{"compound": "gas-phase dissociative ionization e⁻ + GaMe2I → GaMe2 + I⁺ + 2 e⁻", "method": "PBE0-D3(BJ)//ωB97X-D3(BJ)", "remark": "not checked against measurements", "thermochemical threshold energy at 0 K [eV]": 13.80}
{"compound": "dissociative attachment process e + IrOBr4 → Br + IrOBr3⁻ in the gas phase", "method": "r2SCAN-D4//ωB97X-D3(BJ)", "remark": "not checked against measurements", "thermochemical threshold energy at 0 K [eV]": -2.09}
{"compound": "the gas-phase dissociative electron attachment e⁻ + CoF2 → CoF + F⁻", "method": "CCSD(T)//ωB97X-D3(BJ)", "remark": "not checked against measurements; a ground state's spin is unsure", "thermochemical threshold energy at 0 K [eV]": 2.19}
{"compound": "dipolar dissociation (DD) channel e⁻ + SnHF2 → H⁻ + [SnF2]⁺ + e⁻ (gas phase)", "method": "PBE0-D3(BJ)//ωB97X-D3(BJ)", "remark": "not checked against measurements", "thermochemical threshold energy at 0 K [eV]": 11.19}
{"compound": "gas-phase dissociative ionization e⁻ + ZnMe(OCH2CF3) → Zn(OCH2CF3) + CH3⁺ + 2 e⁻", "method": "B2GP-PLYP-D3(BJ)//ωB97X-D3(BJ)", "remark": "not checked against measurements", "thermochemical threshold energy at 0 K [eV]": 12.93}
{"compound": "reaction Sn(OH)4(g) + e⁻ → Sn(OH)3⁺(g) + OH⁻(g) + e⁻", "method": "PBE0-D3(BJ)//ωB97X-D3(BJ)", "remark": "not checked against measurements", "thermochemical threshold energy at 0 K [eV]": 10.09}
{"compound": "SeO2⁺ + O + 2e⁻ channel in electron ionization of gaseous SeO3", "method": "PBE0-D3(BJ)//ωB97X-D3(BJ)", "remark": "not checked against measurements", "thermochemical threshold energy at 0 K [eV]": 13.57}
{"compound": "the gas-phase dissociative electron attachment e⁻ + Ge(OH)(dmap) → Ge(dmap) + OH⁻", "system": "dmap: 1-dimethylamino-2-propoxo", "method": "r2SCAN-D4//ωB97X-D3(BJ)", "remark": "not checked against measurements", "thermochemical threshold energy at 0 K [eV]": 2.67}
{"compound": "gas-phase dissociative ionization e⁻ + SiCpH → SiH⁺ + Cp + 2 e⁻", "method": "CCSD(T)//ωB97X-D3(BJ)", "remark": "not checked against measurements", "thermochemical threshold energy at 0 K [eV]": 10.99}
{"compound": "electron-attachment-induced dissociation of gaseous GeF4(py) into GeF3(py) and a free F⁻ ion", "system": "py: pyridine", "method": "PBE0-D3(BJ)//ωB97X-D3(BJ)", "remark": "not checked against measurements", "thermochemical threshold energy at 0 K [eV]": 1.97}
{"compound": "the gas-phase ion-pair formation e⁻ + CH2FCHF2 → CHF2CHF⁺ + H⁻ + e⁻", "system": "parent molecule: 1,1,2-trifluoroethane", "method": "ωB97M-V//ωB97X-D3(BJ)", "remark": "not checked against measurements", "thermochemical threshold energy at 0 K [eV]": 12.68}
{"compound": "dissociative attachment process e + GaH3(PH3) → H + GaH2(PH3)⁻ in the gas phase", "method": "PBE0-D3(BJ)//ωB97X-D3(BJ)", "remark": "not checked against measurements", "thermochemical threshold energy at 0 K [eV]": 2.33}
{"compound": "gas-phase dissociative electron attachment e⁻ + AlMe2(OAc) → AlMe(OAc) + CH3⁻", "method": "r2SCAN-D4//ωB97X-D3(BJ)", "remark": "not checked against measurements", "thermochemical threshold energy at 0 K [eV]": 3.55}
{"compound": "the gas-phase dissociative ionization e⁻ + Al(GeH3)Cl2 → AlCl2 + GeH3⁺ + 2 e⁻", "method": "PBE0-D3(BJ)//ωB97X-D3(BJ)", "remark": "not checked against measurements", "thermochemical threshold energy at 0 K [eV]": 10.88}
{"compound": "electron-induced fragmentation of a free Ge(CF3) molecule into a singly charged germanium cation, neutral CF3 and 2 outgoing electrons", "method": "ωB97M-V//ωB97X-D3(BJ)", "remark": "not checked against measurements", "thermochemical threshold energy at 0 K [eV]": 10.29}
{"compound": "gas-phase dissociative ionization e⁻ + BH2Et → BHEt⁺ + H + 2 e⁻", "method": "PBE0-D3(BJ)//ωB97X-D3(BJ)", "remark": "not checked against measurements", "thermochemical threshold energy at 0 K [eV]": 11.18}
{"compound": "gas-phase dissociative ionization e⁻ + SiH2F(NsBu2) → SiHF(NsBu2)⁺ + H + 2 e⁻", "method": "r2SCAN-D4//ωB97X-D3(BJ)", "remark": "not checked against measurements", "thermochemical threshold energy at 0 K [eV]": 9.96}
{"compound": "gas-phase dissociative ionization e⁻ + GeMe3I → GeMe3 + I⁺ + 2 e⁻", "method": "ωB97M-V//ωB97X-D3(BJ)", "remark": "not checked against measurements", "thermochemical threshold energy at 0 K [eV]": 13.44}
{"compound": "gas-phase negative ion formation via e⁻ + SbO2F → SbOF + O⁻", "method": "PBE0-D3(BJ)//ωB97X-D3(BJ)", "remark": "not checked against measurements", "thermochemical threshold energy at 0 K [eV]": 0.62}
{"compound": "gas-phase dissociative ionization e⁻ + ZrCp(NH2) → Zr(NH2) + Cp⁺ + 2 e⁻", "method": "r2SCAN-D4//ωB97X-D3(BJ)", "remark": "not checked against measurements; a ground state's spin is unsure", "thermochemical threshold energy at 0 K [eV]": 12.76}
{"compound": "process e⁻ + Rh(SiH3)(CO)3 → Rh(CO)3 + SiH3⁻ (dissociative attachment, gas phase)", "method": "ωB97M-V//ωB97X-D3(BJ)", "remark": "not checked against measurements", "thermochemical threshold energy at 0 K [eV]": 1.47}
{"compound": "gas-phase dissociative electron attachment e⁻ + Ta(NtBu)H2 → TaH2 + NtBu⁻", "method": "B2GP-PLYP-D3(BJ)//ωB97X-D3(BJ)", "remark": "not checked against measurements; a ground state's spin is unsure", "thermochemical threshold energy at 0 K [eV]": 6.52}
{"compound": "gas-phase ion-pair formation e⁻ + 4-MeOC6H4NH2 → C7H7O⁺ (SMILES COc1cc[c]cc1) + NH2⁻ + e⁻", "system": "parent molecule: 4-methoxyaniline", "method": "r2SCAN-D4//ωB97X-D3(BJ)", "remark": "not checked against measurements; a ground state's spin is unsure", "thermochemical threshold energy at 0 K [eV]": 11.58}
{"compound": "dipolar dissociation (DD) channel e⁻ + SiHFCl → Cl⁻ + [SiHF]⁺ + e⁻ (gas phase)", "method": "PBE0-D3(BJ)//ωB97X-D3(BJ)", "remark": "not checked against measurements", "thermochemical threshold energy at 0 K [eV]": 9.37}
{"compound": "gas-phase dissociative electron attachment e⁻ + SiF3(OtBu) → SiF3 + OtBu⁻", "method": "ωB97M-V//ωB97X-D3(BJ)", "remark": "not checked against measurements", "thermochemical threshold energy at 0 K [eV]": 3.77}
{"compound": "gas-phase dissociative ionization e⁻ + EtOH → OEt + H⁺ + 2 e⁻", "system": "parent molecule: ethanol", "method": "ωB97M-V//ωB97X-D3(BJ)", "remark": "a structure keeps a stray imaginary mode", "thermochemical threshold energy at 0 K [eV]": 17.77}
{"compound": "the gas-phase dissociative electron attachment e⁻ + WF5 → WF4 + F⁻", "method": "r2SCAN-D4//ωB97X-D3(BJ)", "remark": "not checked against measurements", "thermochemical threshold energy at 0 K [eV]": 1.59}
{"compound": "gas-phase dissociative ionization e⁻ + CF3CH=CF2 → CF2=CH⁺ + CF3 + 2 e⁻", "system": "parent molecule: 1,1,3,3,3-pentafluoropropene", "method": "ωB97M-V//ωB97X-D3(BJ)", "remark": "a ground state's spin is unsure", "thermochemical threshold energy at 0 K [eV]": 14.95}
{"compound": "the gas-phase dissociative electron attachment e⁻ + SiCl2(OSiMe3) → SiCl(OSiMe3)⁻ + Cl", "method": "PBE0-D3(BJ)//ωB97X-D3(BJ)", "remark": "not checked against measurements", "thermochemical threshold energy at 0 K [eV]": 2.32}
{"compound": "the gas-phase dissociative ionization e⁻ + BFBr → BF⁺ + Br + 2 e⁻", "method": "r2SCAN-D4//ωB97X-D3(BJ)", "remark": "not checked against measurements", "thermochemical threshold energy at 0 K [eV]": 13.25}
{"compound": "gas-phase dissociative electron attachment e⁻ + AlH(iBu) → AlH + iBu⁻", "method": "ωB97M-V//ωB97X-D3(BJ)", "remark": "not checked against measurements", "thermochemical threshold energy at 0 K [eV]": 1.60}
{"compound": "the gas-phase dissociative ionization e⁻ + RuCl3(OH) → RuCl2(OH)⁺ + Cl + 2 e⁻", "method": "B2GP-PLYP-D3(BJ)//ωB97X-D3(BJ)", "remark": "not checked against measurements", "thermochemical threshold energy at 0 K [eV]": 11.63}